Simulation summary

BaTa2O6 (barium metatantalate) (space group P4/mmm) | DFT-r2SCAN | net magnetic moment μ 0.0 Bohr magnetons per atom